Within PBE, monoclinic Be2NiZnAl2 in Pm, No. 6 (under an applied pressure of 4 GPa) is found to have a longest distance from Ni to its first shell of neighbours of 2.626 Å and a change in volume of -4.011 %.
orthorhombic Hf3Ni2Si3 in Cmcm, No. 63 was studied in r2SCAN, where its longest distance from Ni to its first shell of neighbours equals 2.387 Å.
Within PBE, Pt2Ni2GeSi3 in Pm (-0.75% uniaxial strain along [100]) is found to have a longest distance from Ni to its first shell of neighbours of 2.928 Å and a mean transverse strain of 0.250 %.
monoclinic CoPd2NiGe4 in Pm, No. 6 (-0.75% axial strain in the [001] direction) was studied in LDA, where its longest distance from Ni to its first shell of neighbours equals 2.888 Å and its mean transverse strain equals 0.263 %.